{"compound": "Ba2ZnSi2O7", "space_group": "C2/c", "method": "r²SCAN+D4", "unit-cell edge length a [Å]": 8.417, "b [Å]": 10.703, "length of lattice vector c [Å]": 8.428, "angle β between lattice vectors a and c [degrees]": 111.20}
{"compound": "Na2MnGe2Se6", "space_group": "I4/mcm", "method": "rVV10", "remark": "in its own antiferromagnetic order", "magnetic moment [μB per atom]": 0.00}